Computed values

HSE06 hybrid DFT gives a thallium dopant on an aluminum site (site 2 of 3) in tetragonal Al4Cu3PtLa2 (P-4m2, tetragonal) (1 of 16 replaced) (remark: doubtful: it includes the strain energy of another functional's geometry) a ΔE_sub of 0.6 eV.
SevenNet-l3i5+D3(BJ) (machine-learned potential) gives an indium dopant on a magnesium site in tetragonal MgRb3H5 (I4/mcm, tetragonal) (1 of 4 replaced) a ΔE_sub of 0.0 eV.
r2SCAN meta-GGA gives an antimony dopant on a selenium site (next to 1 Cd and 3 Hg) in trigonal HgCd2SSe2 (P3m1, trigonal) (1 of 8 replaced) a ΔE_sub of 1.5 eV.
HSE06 hybrid DFT gives an antimony dopant on a tin site in hexagonal Sn3Zr5Si (P63/mcm, hexagonal) (1 of 12 replaced) (remark: doubtful: it includes the strain energy of another functional's geometry) a ΔE_sub of -0.6 eV.